Simulation summary

Within HSE, O$_{i}$–O$_{i}$ in β-Ga$_2$O$_3$ (charge +1, spin 1/2, about C1 symmetry, nucleus: Ga with 6 O at 1.92 to 2.08 Å, 2.94 Å from the atom with the most spin) (remark: this charge is never the stable one; the isotropic part lacks core polarization) is found to have a principal ⁶⁹Ga hyperfine value (smallest in size) of -18.0 MHz, a principal ⁶⁹Ga hyperfine value (middle in size) of -18.2 MHz and a principal ⁶⁹Ga hyperfine value (largest in size) of -18.3 MHz. Fe on Ga's site in wurtzite GaN [P63mc] (charge -1, spin 2, about Cs symmetry, nucleus: Ga with 4 N at 1.91 to 1.96 Å, 3.17 Å from the atom with the most spin, mean of 2 alike) was studied in HSE (remark: the isotropic part lacks core polarization), where its principal ⁶⁹Ga hyperfine value (smallest in size) equals 9.30 MHz, its principal ⁶⁹Ga hyperfine value (middle in size) equals 10.3 MHz and its principal ⁶⁹Ga hyperfine value (largest in size) equals 11.8 MHz. The point defect Va$_{In}$ in monoclinic InGaZnO$_4$ [P2/m, monoclinic] (Ga and Zn ordered in rows, charge -1, spin 1, on the In site with 6 O at a mean 2.19 Å, about C2h symmetry, nucleus: Ga with 5 O at 1.86 to 2.21 Å, 3.97 Å from the atom with the most spin, mean of 4 alike) was studied in HSE (remark: this charge is never the stable one; the isotropic part lacks core polarization), where its principal ⁶⁹Ga hyperfine value (smallest in size) equals -1.53 MHz, its principal ⁶⁹Ga hyperfine value (middle in size) equals -1.89 MHz and its principal ⁶⁹Ga hyperfine value (largest in size) equals -2.11 MHz.